Simulation summary

- InZrTe (P4/nmm), partner: SrTiO3(001): r²SCAN+rVV10 with HSE06's edges Schottky barrier for electrons against SrTiO3(001) by r2SCAN+rVV10 with HSE06's edges 1.86 eV, Schottky barrier for holes against SrTiO3(001) by r2SCAN+rVV10 with HSE06's edges 1.49 eV
- L12 Pt3In (Pm-3m), partner: SrTiO3(001), face: (1 1 0): r²SCAN+rVV10 with HSE06's edges Schottky barrier for electrons against SrTiO3(001) by r2SCAN+rVV10 with HSE06's edges 0.99 eV, Schottky barrier for holes against SrTiO3(001) by r2SCAN+rVV10 with HSE06's edges 2.36 eV